Simulation summary

According to PBEsol, a (112̄0) slab of PbCdTe₂ [R3̄m, no. 166] (4.4 Å film) has a calculated energy band gap of 1.05 eV.